Calculated properties

| Compound | Symmetry | System | Method | DOS near EF (about ±0.4 eV) [states/eV per atom] |
|---|---|---|---|---|
| Sn2GeSi | P3m1 | neutral Ge antisite on the Si site (next to 1 Ge and 3 Sn), 32-site supercell | DFT (r2SCAN) | 0.106 |